V_N^{0} in half-Heusler lithium magnesium nitride (48-atom simulation cell) was studied in r2SCAN meta-GGA (remark: doubtful: the moment doesn't fit the electron count, so bands are partly filled on this k-mesh), where its M_tot per cell equals 0.778 μB and its highest spin magnetic moment among all atomic sites equals 0.011 μB. Within mBJ, Cu_Mg in barium magnesium fluoride (space group Cmcm, no. 63) (1 in every 4 substituted) is found to have a M_tot per cell of 1 μB and a highest spin magnetic moment among all atomic sites of 0.867 μB. Mo substituting for As in CaAgAsO4 (space group Cmcm) (1 in 4) was studied in GGA-PBEsol (remark: doubtful), where its M_tot per cell equals 0.249 μB and its highest spin magnetic moment among all atomic sites equals 0.091 μB. Within AM05+U, Ni_Si in chalcopyrite magnesium silicon phosphide (1 in every 16 substituted) is found to have a M_tot per cell of 1.997 μB and a highest spin magnetic moment among all atomic sites of 0.901 μB. Within r²SCAN+rVV10, V_In^{0} in ScInGaN3 (space group Cc, no. 9) (36-atom simulation cell) is found to have a M_tot per cell of 3 μB and a highest spin magnetic moment among all atomic sites of 0.654 μB. Within r2SCAN meta-GGA, V_Y^{0} in Y3MnAl3Ge2 (space group P-62m, no. 189) (27-atom simulation cell) (remark: not the ground state; doubtful) is found to have a M_tot per cell of 7.49 μB. Within optB88-vdW, Sc_Ba in LiBaP (space group P-6m2, no. 187) (1 in every 8 substituted) (remark: doubtful: the moment doesn't fit the electron count, so bands are partly filled on this k-mesh) is found to have a M_tot per cell of 0.889 μB and a highest spin magnetic moment among all atomic sites of 0.332 μB. Within r2SCAN meta-GGA, Zr_Mg (4-fold site) in magnesium orthosilicate (space group Cmc21, no. 36) (1 in every 12 substituted) is found to have a M_tot per cell of 2 μB. Within PBEsol+SOC, Cl_O in uranium oxytelluride (space group P4/nmm, no. 129) (1 in every 8 substituted) is found to have a M_tot per cell of 13.41 μB, a highest spin magnetic moment among all atomic sites of 1.780 μB and a largest absolute orbital contribution to an atom's magnetic moment of 1.953 μB. Within GGA-PBEsol, Ge_Fe in ferric arsenate (space group Pmn21, no. 31) (1 in every 4 substituted) (remark: not the ground state) is found to have a M_tot per cell of 14 μB and a highest spin magnetic moment among all atomic sites of 3.878 μB. Within HSE06 hybrid DFT, V_Ca^{0} in Ca2CoNi3P4 (space group P-4m2, no. 115) (40-atom simulation cell) (remark: doubtful) is found to have a M_tot per cell of 11.44 μB. Within PBEsol+D4, As_S in Be2SSe (space group P-4m2, no. 115) (with 25% arsenic) (remark: doubtful) is found to have a M_tot per cell of 0.000 μB and a highest spin magnetic moment among all atomic sites of 0.000 μB. Within DFT-LDA, Sr_W in wolframite-type magnesium tungstate (space group P2/c, no. 13) (1 in every 8 substituted) is found to have a M_tot per cell of 4 μB and a highest spin magnetic moment among all atomic sites of 0.792 μB. A neutral Al vacancy (site 1 of 4) in In3GaAl4As8 (space group Pm) (32-atom cell) was studied in GGA-PBEsol (remark: doubtful: the moment doesn't fit the electron count, so bands are partly filled on this k-mesh), where its M_tot per cell equals 0.761 μB and its highest spin magnetic moment among all atomic sites equals 0.106 μB. A neutral Cl vacancy in SrTlSCl (space group R3m) (28-atom cell) was studied in HSE06 hybrid DFT, where its M_tot per cell equals 1 μB and its highest spin magnetic moment among all atomic sites equals 0.027 μB. Within HSE06 hybrid DFT, Zr_Er in RbErO2 (space group R-3m, no. 166) (1 in every 7 substituted) (remark: doubtful) is found to have a M_tot per cell of 18 μB and a highest spin magnetic moment among all atomic sites of 2.958 μB.